First-principles data

- Ba5SnS6 (barium tin sulfide) (C2/m), (010) facet, 19.9 Å slab: PET-OMat-S (machine-learned potential) specific surface energy 0.51 J m-2